Simulation summary

TASK predicts that an O vacancy with added N near the interface of monoclinic HfO₂(001) on amorphous SiO₂ (5.9 Å from interface 1 in m-HfO₂) (remark: one site in one model; shallow levels aren't counted) has a most stable charge state for E_F at the valence band maximum of monoclinic HfO₂ of 3 e and a stable charge with the Fermi level at the CBM of monoclinic HfO₂ of -1 e.